First-principles data

With r2SCAN+rVV10, we obtain for Hg3O2(BF4)I2 in P21/c a stabilisation energy of the lowest-energy order found (collinear or non-collinear) with respect to the candidate's own magnetic order of 0.0 meV per magnetic atom, an energy gain of noncollinear order at fixed geometry of 0.0 meV per magnetic atom, an energy gain of noncollinear order over the lowest collinear state of 0.0 meV per magnetic atom, an E(lowest coplanar or collinear) − E(noncoplanar) of 0.0 meV per magnetic atom, an E_FM − E_min (minimum over collinear and non-collinear orders) of 4 meV per magnetic atom and a magnetisation with non-collinear order allowed of 0.00 T.
With r2SCAN+U, we obtain for Cr2KOF5 in P4/mmm, No. 123 a ΔE_f of -2.85 eV per atom.
Calculations on CaSb2Se3S in Pnma, No. 62 (no spin) with r2SCAN+rVV10 yield a crystal density of 4.67 g/cm^3 and a cohesive energy per atom of 3.56 eV per atom.
With DFT-HSE06, we obtain for AlBiO3 in Cm, No. 8 (wavelength: 532) a refractive index n at 532 nm from the HSE06 band structure of 2.29 and a HSE06 birefringence at 532 nm of 0.186.
With r2SCAN+U, we obtain for Mn7SiO16 in Cmmm, No. 65 a spin-spiral energy gain over the lowest collinear state of 1.5 meV per magnetic atom, a spin-spiral twist rate q of 242 ° per nm, a real-space periodicity of the spiral magnetic order of 15 Å and a departure from collinearity between the closest mutually rotated neighbouring moments in the spiral of 69 degrees.
Calculations on Sr7Ni2Pd15 in P-3m1 (double counting: fixed, bands: r2scan, kelvin: 600) with r2SCAN+DMFT at 600 K with a fixed double counting, paramagnetic yield a DMFT bandgap E_g in the PM phase of 0.0 eV, a largest long-lived local moment along one axis in paramagnetic DMFT of 0.73 μ_B and a maximum instantaneous local moment along a single axis (DMFT) of 1.02 μ_B.
Calculations on Na4LiMnOF5 in R3m with r2SCAN+U yield a mean atomic volume of 12.3 A^3/atom.
With r2SCAN+rVV10, we obtain for Mo2La2Te5 in P2_1/m, No. 11 a ΔE_f of -1.11 eV per atom.
Calculations on AlIn2O4 in Cmcm, No. 63 with DFT-r2SCAN yield a total magnetic moment per atom of 0.00 μB/atom.
Calculations on TaW2Ge in P42/n with DFT-r2SCAN yield a crystal density of 16.08 g/cm^3, an energy above the convex hull of competing phases of 179 meV per atom, a cohesive energy per atom of 6.93 eV per atom and a total DOS at the Fermi energy of 0.52 per eV per atom.
With DFT-r2SCAN, we obtain for CaNF in P4/nmm, No. 129 a total magnetic moment per atom of 0.00 μB/atom.
With DFT-r2SCAN, we obtain for GaRh4Fe7 in P-3m1, No. 164 a total magnetic moment per atom of 1.97 μB/atom.
Calculations on Rh2Co3Fe3 in Cm, No. 8 with DFT-r2SCAN yield a maximum atomic magnetic moment μ_max of 3.10 μ_B, a saturation magnetisation μ_0M_s of 1.99 T, a Fermi-level spin polarization magnitude of 67 % and an E(lowest non-FM order) − E(FM) of 141.1 meV per magnetic atom.
With DFT-r2SCAN, we obtain for GaFeN2 in I-42d, No. 122 a maximum atomic magnetic moment μ_max of 3.38 μ_B, a saturation magnetisation μ_0M_s of 0.00 T and an E(lowest non-FM order) − E(FM) of -552 meV per magnetic atom.
Calculations on InAlO in P21/c with DFT-r2SCAN yield a mean atomic volume of 15.9 A^3/atom.
With DFT-r2SCAN, we obtain for In3Au4Hf5 in P-43m, No. 215 a crystal density of 12.45 g/cm^3, a cohesive energy per atom of 4.75 eV per atom and a total DOS at the Fermi energy of 0.124 per eV per atom.
With DFT-r2SCAN, we obtain for the (012) surface plane of VTiCa2N4 in P2_1/m, No. 11 a surface energy σ of 1.24 J/m2.
With r2SCAN+rVV10, we obtain for rutile tin dioxide in P4_2/mnm, No. 136 a total magnetic moment per atom of 0.00 μB/atom.
Calculations on Ga3Cr2Si in P4/mmm, No. 123 with DFT-r2SCAN yield a total magnetic moment per atom of 0.00 μB/atom.
With r2SCAN+U, we obtain for Mo3Fe2Ag4O14 in R3m, No. 160 a G of 15 GPa and an elastic modulus of 43 GPa.
With r2SCAN+rVV10, we obtain for GaMn2Zn2BiTe4 in Pmn2_1, No. 31 a maximum atomic magnetic moment μ_max of 4.33 μ_B, a saturation magnetisation μ_0M_s of 0.00 T and an E(lowest non-FM order) − E(FM) of -91 meV per magnetic atom.
With DFT-r2SCAN, we obtain for the (10-10) surface of Zr3Ti3MnSb2 in P-62m a surface energy σ of 1.50 J/m2.
Calculations on Hf2GeO6 in Pbcn, No. 60 with DFT-r2SCAN yield a mean atomic volume of 11.0 A^3/atom.
Experimentally, NaNbO3 (orthorhombic, Pbcm) has a formation enthalpy of -1287 kJ/mol, or -2.668 eV/atom (298 K). With DFT-r2SCAN, we obtain for NaNbO3 (sodium niobate) in Pbcm, No. 57 a ΔE_f of -2.61 eV per atom.
With DFT-r2SCAN, we obtain for Fe6Mn3Ni14Si7O40 in Cm, No. 8 a ΔE_f of -1.89 eV per atom.
Experiment gives SiO2 (low-tridymite) a density of 2.26 g/cm³ (298 K). Calculations on SiO2 in I-43m with derived from the RPA on the volume (on r2SCAN's orbitals) yield a mass density ρ within the random phase approximation (RPA) of 1.74 g/cm^3.
Calculations on NiSrN in Pnma, No. 62 with DFT-r2SCAN yield a B_0 of 75 GPa.
With DFT-r2SCAN, we obtain for GaCoIr2 in Fm-3m, No. 225 a ΔE_f of -0.19 eV per atom.
Calculations on the (010) surface of Sm2CrNiSi4 in Pmmn with DFT-r2SCAN yield a work function of 3.97 eV.
Calculations on zinc-blende GeSi with DFT-HSE06 yield a ΔE_f of 0.02 eV per atom.
With DFT-r2SCAN, we obtain for the (111) surface plane of Mo4NH2 in Pbam, No. 55 a work function of 4.30 eV.
With r2SCAN+rVV10, we obtain for Ni3CoScAs4 in P3m1, No. 156 a mean atomic volume of 15.3 A^3/atom.